First-principles data

crystal  symmetry  method  remark  formation energy per atom [eV/atom]
Zr3IrGa5  P-62m  BEEF-vdW  doubtful: it includes the strain energy of another functional's geometry  -0.6
Ge2La3Pt4  C2/m  BEEF-vdW  doubtful: it includes the strain energy of another functional's geometry  -1.1
Ag6Ni3PtY6  P-6  DFT-PBEsol  -  -0.5
CdGeNa2O4  I-4  DFT (LDA)  doubtful: it includes the strain energy of another functional's geometry  -1.8
Mo4Nb5  P-3m1  DFT-PBEsol  -  -0.1
HfO7Sc2Si  Cm  r2SCAN+D3(BJ)-ATM  -  -3.6
Ag5Pt7  P2/m  DFT-PBEsol  -  0.0
C2Sc2Ta  C2/c  MS-B86bl  doubtful: it includes the strain energy of another functional's geometry  -0.6
HfNb2Sn2Zr  I4mm  SOGGA  doubtful: it includes the strain energy of another functional's geometry  -0.4
Cu3Ge  I4/mmm  r2SCAN+SOC  doubtful: it includes the strain energy of another functional's geometry  0.0
CrZn3Zr4  P4/mmm  DFT-PBEsol  -  -0.2
Pt5W  Cmmm  r2SCAN-L  doubtful: it includes the strain energy of another functional's geometry  -0.2
GaAl3AsP2Bi  Cm  DFT (LDA)  -  -0.3
CoNbTa  Fmmm  SOGGA  doubtful: it includes the strain energy of another functional's geometry  -0.2
AsRhZr  Pnma  DFT-HSE06  -  -1.3
B2Pt3  R-3c  MS-B86bl  -  -0.2
Au2Pd6V  C2/m  DFT-HSE06  doubtful: it includes the strain energy of another functional's geometry  -0.3
Cl8KPb2Rb2  P-1  TM  doubtful: it includes the strain energy of another functional's geometry  -1.5
MoNb3NiTi  I4/mmm  DFT-r2SCAN  -  -0.1
Ti2WCu  P4/mmm  r2SCAN+SOC  -  -0.1
Al3PtTa2  P63/mmc  DFT (LDA)  doubtful: it includes the strain energy of another functional's geometry  -0.6
CoHf3Nb3Sb2  P-62m  optB88-vdW  -  -0.2
Ir2La3NiZn3  P-62m  PET-OMat-S (machine-learned potential)  -  -0.6
GaRhY  Pnma  DFT-HSE06  doubtful: it includes the strain energy of another functional's geometry  -1.1